Ta2SiC (P63/mmc), dilute Pt solute | r²SCAN | solution energy of Pt relative to its pure element 0.42 eV | enthalpy of solution of Pt at saturation 1.57 eV | misfit volume of Pt 4.2 Å^3